Computed values

SrGa2SiS6 [P1, #1]
functional: HSE06
calculated least direct gap: 3.94 eV

CaLa3Sb2 [I4mm]
functional: r2SCAN
largest atomic moment: 0.21 μB
magnetisation: 0.05 T
size of the spin polarisation at Fermi level: 1 %
lead of parallel spins over the best other order: 8 meV per magnetic atom

K2PtBr4 [P4/mmm, #123]
functional: rev-vdW-DF2
formation energy: -1.13 eV/atom
experiment: formation enthalpy -923.4 kJ/mol

LiVPO4 [P4122]
functional: r2SCAN+U
magnetic moment: 0.00 μB/atom

BeHfSe3 [Cmc2_1, #36]
functional: r2SCAN+rVV10
lowest optical vibration: 42 cm⁻¹
highest vibration at Γ, with the longitudinal shift: 531 cm⁻¹
total width of the hyperbolic ranges: 177 cm⁻¹
lowest polar vibration: 79 cm⁻¹

RbHg3 [P6_3/mmc, #194]
functional: r2SCAN
density: 8.61 g/cm³
energy above competing phases: 18 meV/atom
cohesive energy: 0.77 eV/atom
states at Fermi level: 0.51 per eV per atom

BaHfWO6 [P312, #149]
functional: r2SCAN
formation energy: -3.10 eV/atom

NbHS2 [R3m]
functional: rev-vdW-DF2
formation energy: -0.93 eV/atom

HgWO4 [C2/c, #15]
functional: a calculation of effective masses (r2SCAN on HSE06's structure, without spin-orbit coupling)
mean hole mass in r2SCAN: 1.44 mₑ
density-of-states mass of the electrons: 1.73 mₑ
electron mass in the lightest direction: 0.38 mₑ
electron mass in the heaviest direction: 2.42 mₑ
electrons' distance to the next band at their edge: 0.52 eV
density-of-states mass of the holes: 2.63 mₑ

LaTcSi3 [I4mm]
functional: r2SCAN
bulk modulus: 105 GPa

KNi2As2 [I4/mmm], wavelength: 633, thickness: 10
functional: PBEsol
yellowness b*: 10
chroma C*: 15
share of sunlight that a flat surface absorbs: 49 %
transmittance of daylight through a film 10 nm thick: 50 %
width of the hyperbolic range of photon energy: 0.00 eV
contrast of the reflectance between polarisations at 633 nm: 21 points

HgPtS2 [C2/m, #12]
functional: r2SCAN+rVV10
volume: 21.4 Å³/atom

PbDyCuS3 [Pnma]
functional: r2SCAN
remark: 4f levels left out
calculated band gap: 1.88 eV

SrLaON [P4/mmm, #123]
functional: HSE06
volume: 17.8 Å³/atom

LaMgAg [P-62m, #189]
functional: PBEsol
coherence length without defects: 159 nm
product of λ and the phonons' mean square energy: 80 meV²
spread of the superconducting gap over the Fermi surface: 20 %
London penetration depth without defects: 79 nm
logarithmic mean energy of the phonons that couple: 8.7 meV

inverse perovskite Ti3InN
functional: PBE
magnetic moment: 0.00 μB/atom